* Hf(NMe2)4 adsorbed on GaN(10-10), with one OH on each top Ga and one H on each top N, non-dissociative adsorption, θ = 1.01 nm⁻²: r²SCAN+rVV10 (remark: not checked against measurements; at best metastable, as a reacted form is lower in r2SCAN+rVV10) adsorption energy (negative if bound) -1.51 eV
* SiH3N(CH3)2 on the Ni-terminated (100) surface of δ-Ni2Si (axes b < a < c) bearing 5.7 Cl atoms per nm², cell cross-section 1.05 nm^2: optB88-vdW//rev-vdW-DF2 (remark: the same calculation in rev-vdW-DF2 missed its lab check on clean surfaces; the layer rearranges into a higher form than its reference, and a lower one may exist; it may split as it lands) adsorption energy (negative if bound) -1.70 eV
* MoCl4 adsorbed on Mo(321) with an Cl precoverage of 7.2 nm⁻², cell cross-section 1.11 nm^2: RPBE//rev-vdW-DF2 (remark: the same calculation in rev-vdW-DF2 missed its lab check on clean surfaces; the layer rearranges into a higher form than its reference, and a lower one may exist; an adsorbed state may be short-lived; it may split as it lands) adsorption energy (negative if bound) 0.21 eV, change in adsorption energy from the clean surface (positive if weaker) 4.07 eV
* TaCl5 adsorbed on the CH3-precovered Al-terminated Al3Ta(110) surface (7.2 CH3/nm²), cell cross-section 1.4 nm^2: rev-vdW-DF2 (remark: this method missed its lab check on clean surfaces; an adsorbed state may be short-lived; the layer has a lower arrangement that the search missed) adsorption energy (negative if bound) -0.47 eV
* SiH2I2 on hydroxylated wurtzite ZnO(0001) (5.6 bridging OH/nm²), non-dissociative adsorption, θ = 0.92 nm⁻²: ωB97M-V//r²SCAN+rVV10 (remark: not checked against measurements; the slab has an unscreened polarization field; at best metastable, as a reacted form is lower in r2SCAN+rVV10; a bond of the surface opens) adsorption energy (negative if bound) -1.74 eV
* CH2NCCH on the Al/Cu-terminated η2-CuAl(001) surface, with a the longest and b the shortest cell axis: RPBE//rev-vdW-DF2 (remark: the same calculation in rev-vdW-DF2 missed its lab check) adsorption energy (negative if bound) -2.59 eV, formation energy (against CH4(g), NH3(g) and H2(g)) 4.87 eV
* Si2Cl6 adsorbed on the Si-terminated Mo3Si(110) surface pre-covered by 14.8 O nm⁻², cell cross-section 1.35 nm^2: optB88-vdW//rev-vdW-DF2 (remark: the same calculation in rev-vdW-DF2 missed its lab check on clean surfaces; the surface itself rearranges; the layer rearranges into a lower form than its reference; the layer has a lower arrangement that the search missed) adsorption energy (negative if bound) -0.55 eV
* adsorbed H2 on Al-terminated NiAl(100): RPBE//rev-vdW-DF2 (remark: the same calculation in rev-vdW-DF2 missed its lab check) adsorption energy (negative if bound) 0.00 eV
* ScBr3 adsorbed on (111)-oriented, Al/Sc-terminated Al3Sc after prior adsorption of 3.4 CH3CH(CH2)CH3 per nm², cell cross-section 1.16 nm^2: optB88-vdW//rev-vdW-DF2 (remark: the same calculation in rev-vdW-DF2 missed its lab check on clean surfaces; the layer rearranges into a higher form than its reference, and a lower one may exist) adsorption energy (negative if bound) -1.57 eV, change in adsorption energy from the clean surface (positive if weaker) 1.72 eV
* NO adsorbed on the (0001) surface of ruthenium precovered with 0.6 p-cymene per nm², 1.59 nm² cell, cymene: p-cymene: rev-vdW-DF2 (remark: this method missed its lab check on clean surfaces) adsorption energy (negative if bound) -2.98 eV
* CO2/Ge(100)-(2×1) with OH and H on opposite ends of each dimer and every OH on the same side of the row, non-dissociative adsorption, θ = 0.78 nm⁻²: HSE06-D3//r²SCAN+rVV10 (remark: not checked against measurements) adsorption energy (negative if bound) -0.31 eV
* MeOH adsorbed on AlN(10-10), with one OH on each top Al and one H on each top N, non-dissociative adsorption, θ = 1.08 nm⁻²: ωB97M-V//r²SCAN+rVV10 (remark: not checked against measurements; the surface is metastable, as it has a lower form) adsorption energy (negative if bound) -0.64 eV
* AlI3 adsorbed on Al-terminated θ-CuAl2(001) precovered with 6.8 I per nm², 1.46 nm² cell: optB88-vdW//rev-vdW-DF2 (remark: the same calculation in rev-vdW-DF2 missed its lab check on clean surfaces; the surface itself rearranges) adsorption energy (negative if bound) -0.68 eV
* SiH2Cl2 adsorbed on bare monoclinic ZrO2(001), coverage 0.93 per nm², intact: r²SCAN+rVV10 (remark: not checked against measurements; the surface is metastable, as it has a lower form; at best metastable, as a reacted form is lower in r2SCAN+rVV10; a bond of the surface opens) adsorption energy (negative if bound) -2.32 eV
* H2 adsorbed on bare rutile-phase TiO2(110), non-dissociative adsorption, θ = 0.87 nm⁻²: RPBE-D3//r²SCAN+rVV10 (remark: depends on the slab's thickness) adsorption energy (negative if bound) -0.16 eV
* BCl3 on the clean SrO-terminated tetragonal SrTiO3(001) surface, non-dissociative adsorption, θ = 0.83 nm⁻²: RPBE-D3//r²SCAN+rVV10 (remark: not checked against measurements; the real surface's reconstruction is left out) adsorption energy (negative if bound) -3.88 eV